Computed values

Compound & Case & Functional & In Bader charge [e] & Total ligand charge from Bader analysis [e] & Outward shift of the In atom [Å] & Length of the shortest bond between In and a surface atom [Å] & Number of bonds anchoring the indium atom to the surface that remain \\
\hline
fluorinated (111) surface of cubic bixbyite In2O3, 3.4 F atoms/nm² & top In atom (originally bonded to 3 O and 3 F) carrying 1 NH2 (the surface has 1 F fewer), surface unit cell of 1.78 nm² & r2SCAN+rVV10 & 1.95 & -0.50 & 0.09 & 2.12 & 5 \\